Computed values

compound & system & method & remark & result \\
\hline
isolated slab with 6 metal-atom layers built from bulk P42/nmc Hf$_{0.5}$Zr$_{0.5}$O$_2$ in the (110) orientation & indexed on a 3.6 × 3.6 × 5.2 Å cell, Hf and Zr in alternate planes, 1×2 cell, bare, held to its symmetry & HSE06 on r²SCAN+rVV10 geometries & not checked against measurements; keeps its phase only while its symmetry is held; the k-mesh can miss a band edge & electron affinity (from the bulk band edge, mean of both faces) 3.29 eV \\
free-standing (011) slab of polar orthorhombic (Pca21) HfO$_2$ with 5 cation layers & polar axis c, bare & HSE06 on r²SCAN+rVV10 geometries & not checked against measurements; the k-mesh can miss a band edge & electron affinity (from the bulk band edge, polarization's positive face) 0.09 eV; electron affinity (from the bulk band edge, polarization's negative face) 1.74 eV \\
free-standing (101) slab of polar orthorhombic (Pca21) ZrO$_2$ with 4 cation layers & polar axis c, with 3 H2O taken up on each face and 1 × (H⁺ taken off on the positive face and H⁺ added on the negative face) per 37 Å² cell & one-shot HSE06 on r²SCAN+rVV10 orbitals and geometries & not checked against measurements; sensitive to the arrangement of H; the k-mesh can miss a band edge & electron affinity (from the bulk band edge, polarization's positive face) 0.70 eV; electron affinity (from the bulk band edge, polarization's negative face) 1.05 eV \\
a free-standing (210) film of 5 cation layers cut from brookite (Pbca) TiO2 & indexed on a 9.2 × 5.4 × 5.1 Å cell, bare & one-shot HSE06 on r²SCAN+rVV10 orbitals and geometries & not checked against measurements; one-shot gaps come out too wide in this compound; the k-mesh can miss a band edge & electron affinity (from the bulk band edge, mean of both faces) 4.00 eV \\